Simulation summary

WC run on orthorhombic BiTa₅ [Cmmm, orthorhombic] finished: volume = 18.8 Å³/atom
DFT (r2SCAN) run on tetragonal Al₃P₂As [I4̄m2, tetragonal], +1.5% (001) biaxial strain finished: volume = 21.6 Å³/atom